DFT results

We ran PBEsol on a neutral cerium-site vacancy in CeIrSb in Pnma (24-atom cell, from the pure elements) and found that its formation energy is 3.74 eV.
When HfSeH2 in R-3m is calculated with rVV10 (remark: without LO-TO splitting), the highest Γ-point phonon frequency is 1292 1/cm.
When IrPtNi2Al4(100) surface in I4mm (6.1 Å film) is calculated with HSE06, the calculated E_g is 0.00 eV.
When Co3Ni2O8(100) surface in C2/m (4.4 Å film) is calculated with r2SCAN, the density of states N(E) averaged over approximately E_F ± 0.2 eV is 0.319 states/eV per atom, the spin polarisation in the vicinity of the Fermi level is -26.91 % and the maximum spin magnetic moment on a single atom is 1.493 Bohr magnetons.
We ran PBEsol on calcium on the magnesium site in ordered SrMg0.5Zn0.5 in R3m (1 in 7) and found that its density of states N(E) averaged over approximately E_F ± 0.4 eV is 1.002 states/eV per atom.
When a (11-20)-oriented film of RbMgCrBr6 (about 10 Å thick, with Cl for the outermost Br) is calculated with r2SCAN, the electron affinity χ is 5.37 eV.
We ran r2SCAN on Ta3S4 in P63/m and found that its density of states N(E) averaged over approximately E_F ± 0.4 eV is 0.373 states/eV per atom.
We ran MACE-MPA-0 (machine-learned potential) on ordered Sn0.5Si0.5O2 in Pmmm and found that its atomic volume is 10.4 Å³/atom.